DFT (r2SCAN) run on TiHf4AlC2 (P-6m2) finished: formation energy = -0.7 eV/atom
DFT (LDA) run on Hg4S3Se (Cm) (remark: doubtful: it includes the strain energy of another functional's geometry) finished: formation energy = -0.2 eV/atom
optB88-vdW run on Ca5Te3SSe (Cm) (remark: doubtful: it includes the strain energy of another functional's geometry) finished: formation energy = -2.0 eV/atom
vdW-DF3-opt2 run on Ga2S2Se (I41md) finished: formation energy = -0.7 eV/atom
DFT (r2SCAN) run on ZrW2MoSi8 (Pmmm) finished: formation energy = -0.3 eV/atom
PET-MAD-S 1.6 (machine-learned potential) run on PbGe2F6 (C2/m) finished: formation energy = -2.3 eV/atom
DFT (r2SCAN) run on Ta2NiAl3 (R-3m) finished: formation energy = -0.5 eV/atom
N12 run on Rb2MnSnS4 (I-42m) finished: formation energy = -0.7 eV/atom
SevenNet-0 (machine-learned potential) run on SrGaB2O6 (R-3) finished: formation energy = -2.3 eV/atom
DFT (LDA) run on HfZrPtS6 (P3m1) (remark: doubtful: it includes the strain energy of another functional's geometry) finished: formation energy = -1.3 eV/atom
MACE-MPA-0 (machine-learned potential) run on TaZrC2 (Pmmn) finished: formation energy = -0.8 eV/atom
DFT (LDA) run on Na2ClI (I-42d) (remark: doubtful: it includes the strain energy of another functional's geometry) finished: formation energy = -1.6 eV/atom